crystal, system, method, remark, result
a-In-Ga-O (cation ratio In:Ga = 3:1), "O atom (bonded to 2 In and 1 Ga; 3.41 Å from the defect) at an O vacancy holding one H (charge -1; as H on metal; the missing O was bonded to 3 In and 1 Ga; nearest metals In at 2.1 Å, In at 2.2 Å, Ga at 2.5 Å, In at 2.7 Å and In at 3.6 Å)", LAK on r²SCAN geometries, "such values missed their lab check; a learned potential made the glass; it may ionize in a larger cell; metals trap two of the electrons, and in HSE06 such forms are almost never as stable as charge +1", C_Q(¹⁷O) 4.57 MHz
InGaZnO₄ in the amorphous phase, "O atom (bonded to 3 In; 2.41 Å from the defect) at interstitial H (charge +1; as a hydroxyl; nearest metals In at 2.5 Å, Zn at 2.5 Å, Zn at 2.5 Å, Ga at 2.8 Å and Zn at 3.1 Å)", r2SCAN meta-GGA, such values missed their lab check; a learned potential made the glass, C_Q(¹⁷O) 4.84 MHz; ηQ 0.65
amorphous In-Ga-Zn-O (In:Ga:Zn = 2:1:3), "O atom (bonded to 1 In and 3 Zn; 3.72 Å from the defect) at interstitial H (charge +1; as a hydroxyl; nearest metals In at 2.4 Å, Zn at 2.4 Å, Zn at 2.5 Å, Zn at 2.6 Å and Zn at 2.7 Å)", LAK on r²SCAN geometries, such values missed their lab check; a learned potential made the glass, C_Q(¹⁷O) 1.26 MHz
a-In-Ga-O (cation ratio In:Ga = 1:5), "O atom (bonded to 2 In and 2 Ga; to 3 In and 1 Ga without the defect; 2.51 Å from the defect) at interstitial H (charge -1; as a hydroxyl; nearest metals Ga at 2.4 Å, Ga at 2.7 Å, In at 2.7 Å, Ga at 2.8 Å and In at 3.2 Å)", r2SCAN meta-GGA, "such values missed their lab check; a learned potential made the glass; it may ionize in a larger cell; metals trap two of the electrons, and in HSE06 such forms are almost never as stable as charge +1; the sign means little, as η is near 1", C_Q(¹⁷O) -1.45 MHz; ηQ 0.95
a-Ga-Zn-O (cation ratio Ga:Zn = 2:1), "O atom (bonded to 2 Ga and 1 Zn; 3.23 Å from the defect) at interstitial H (charge -1; as H on metal; nearest metals Ga at 1.6 Å, Ga at 2.5 Å, Zn at 2.6 Å, Ga at 2.9 Å and Ga at 3.1 Å)", HSE06 on r²SCAN geometries, such values missed their lab check; a learned potential made the glass; usually not the lowest form at this charge, C_Q(¹⁷O) -2.41 MHz
amorphous In-Ga-Zn-O (In:Ga:Zn = 2:3:1), "O atom (bonded to 1 In and 2 Ga; to 2 In and 2 Ga without the defect; 2.75 Å from the defect) at an O vacancy holding one H (charge +1; as H on metal; the missing O was bonded to 2 In and 2 Ga; nearest metals In at 2.1 Å, Ga at 2.2 Å, Ga at 2.4 Å, In at 2.5 Å and Zn at 2.9 Å)", r2SCAN meta-GGA, such values missed their lab check; a learned potential made the glass, C_Q(¹⁷O) -3.95 MHz; ηQ 0.75
amorphous In-Ga-Zn oxide (In:Ga:Zn = 1:4:1), "O atom (bonded to 2 In and 1 Ga; to 2 In, 1 Ga and 1 Zn without the defect; 3.21 Å from the defect) at an O vacancy (charge +2; the missing O was bonded to 2 Ga and 1 Zn; nearest metals Ga at 2.2 Å, Zn at 2.5 Å, Ga at 2.9 Å, Ga at 3.0 Å and Ga at 3.2 Å)", HSE06 on r²SCAN geometries, such values missed their lab check; a learned potential made the glass; includes a lasting rearrangement of the glass, C_Q(¹⁷O) 4.00 MHz
amorphous In-Ga-Zn-O (In:Ga:Zn = 3:2:1), "O atom (bonded to 2 In and 1 Zn at 1.92 to 2.12 Å), pristine structure from quench run 3", HSE06 on r²SCAN geometries, such values missed their lab check; a learned potential made the glass, C_Q(¹⁷O) 3.59 MHz